DFT results

Compound, System, Method, Remark, Bond dissociation energy at 0 K [eV]
Sc(OH)2 + OH dissociation channel of the isolated Sc(OH)3 molecule, -, PBE0-D3(BJ)//ωB97X-D3(BJ), not checked against measurements, 5.26
gas-phase Si(CF3)Cl3 fragmenting into Si(CF3)Cl2 and atomic chlorine, -, r²SCAN-D4//ωB97X-D3(BJ), not checked against measurements, 4.61
gas-phase dissociation Mo(CO)2(PMe3) → Mo(CO)2 + PMe3, -, r²SCAN-D4//ωB97X-D3(BJ), not checked against measurements; a ground state's spin is unsure, 2.50
gas-phase dissociation [AlMe2(OiPr)]2 → AlMe2(OiPr) + AlMe2(OiPr), -, ωB97M-V//ωB97X-D3(BJ), not checked against measurements, 2.60
gas-phase dissociation RhCp(NH3) → Rh(NH3) + Cp, -, B2GP-PLYP-D3(BJ)//ωB97X-D3(BJ), not checked against measurements, 3.45
gas-phase V(CF3)Cl3 fragmenting into V(CF3)Cl2 and atomic chlorine, -, ωB97M-V//ωB97X-D3(BJ), not checked against measurements, 3.14
gas-phase dissociation SiH(OEt)2 → Si(OEt)2 + H, -, CCSD(T)//ωB97X-D3(BJ), not checked against measurements, 1.69
gas-phase dissociation InMe(iPr) → InMe + iPr, -, PBE0-D3(BJ)//ωB97X-D3(BJ), not checked against measurements, 0.69
gas-phase dissociation Ru(CO)4(NMe3) → Ru(CO)4 + NMe3, -, ωB97M-V//ωB97X-D3(BJ), not checked against measurements, 1.05
the gas-phase dissociation ZrCl3(NH2) → ZrCl2(NH2) + Cl, -, CCSD(T)//ωB97X-D3(BJ), not checked against measurements, 4.95
gas-phase Si(CF3)Cl fragmenting into Si(CF3) and atomic chlorine, -, ωB97M-V//ωB97X-D3(BJ), not checked against measurements, 4.58
gas-phase MoO2F fragmenting into MoOF and atomic oxygen, -, PBE0-D3(BJ)//ωB97X-D3(BJ), not checked against measurements, 6.05
the gas-phase dissociation P(NH2)2 → P(NH2) + NH2, -, PBE0-D3(BJ)//ωB97X-D3(BJ), not checked against measurements; a ground state's spin is unsure, 3.27
the gas-phase dissociation GaH(NEtMe) → GaH + NEtMe, -, ωB97M-V//ωB97X-D3(BJ), not checked against measurements, 1.51
NiCl2 + AsH3 dissociation channel of the isolated NiCl2(AsH3) molecule, -, PBE0-D3(BJ)//ωB97X-D3(BJ), not checked against measurements, 0.69
TiCl2(OH) + OH dissociation channel of the isolated TiCl2(OH)2 molecule, -, B2GP-PLYP-D3(BJ)//ωB97X-D3(BJ), not checked against measurements, 4.47
gas-phase RuI(CO)2 fragmenting into Ru(CO)2 and atomic iodine, -, CCSD(T)//ωB97X-D3(BJ), not checked against measurements, 2.69
gas-phase dissociation Zn(acac)2 → Zn(acac) + acac, acac: acetylacetonato, ωB97M-V//ωB97X-D3(BJ), not checked against measurements, 4.28
gas-phase BH2I fragmenting into BH2 and atomic iodine, -, PBE0-D3(BJ)//ωB97X-D3(BJ), not checked against measurements, 3.72
the gas-phase dissociation GeCl3(NHtBu) → GeCl2(NHtBu) + Cl, -, B2GP-PLYP-D3(BJ)//ωB97X-D3(BJ), not checked against measurements, 3.83
gas-phase dissociation ZrF4(SMe2) → ZrF4 + Me2S, -, B2GP-PLYP-D3(BJ)//ωB97X-D3(BJ), not checked against measurements, 0.81
"the gas-phase dissociation Ir(acac)(C4H6) → Ir(acac) + 1,3-C4H6", "acac: acetylacetonato, ligand: butadiene", ωB97M-V//ωB97X-D3(BJ), not checked against measurements, 4.10
the gas-phase dissociation Co(CO)3(NO) → Co(CO)2(NO) + CO, -, PBE0-D3(BJ)//ωB97X-D3(BJ), not checked against measurements, 1.45
gas-phase IrOBr4 fragmenting into IrOBr3 and atomic bromine, -, PBE0-D3(BJ)//ωB97X-D3(BJ), not checked against measurements, 1.05
gas-phase Te(CF3)Cl fragmenting into Te(CF3) and atomic chlorine, -, B2GP-PLYP-D3(BJ)//ωB97X-D3(BJ), not checked against measurements, 2.49
the gas-phase dissociation Ta(NtBu)H → TaH + NtBu, -, B2GP-PLYP-D3(BJ)//ωB97X-D3(BJ), not checked against measurements; a ground state's spin is unsure; lacks the spin-orbit correction, 6.47
the gas-phase dissociation CuI → Cu + I, -, ωB97M-V//ωB97X-D3(BJ), "not checked against measurements; includes a large, rough spin-orbit shift", 2.78
gas-phase dissociation ZrCl2(OEt) → ZrCl2 + OEt, -, B2GP-PLYP-D3(BJ)//ωB97X-D3(BJ), not checked against measurements; a structure keeps a stray imaginary mode, 5.38
gas-phase dissociation Ir(CNMe) → Ir + CNMe, CNMe: methyl isocyanide, B2GP-PLYP-D3(BJ)//ωB97X-D3(BJ), not checked against measurements, 2.97
gas-phase dissociation Al(MeCp)Me → Al(MeCp) + CH3, -, ωB97M-V//ωB97X-D3(BJ), not checked against measurements, 0.96
gas-phase dissociation TiCl3(NHtBu) → TiCl3 + NHtBu, -, PBE0-D3(BJ)//ωB97X-D3(BJ), not checked against measurements, 3.25
the gas-phase dissociation VH2 → VH + H, -, r²SCAN-D4//ωB97X-D3(BJ), not checked against measurements, 2.40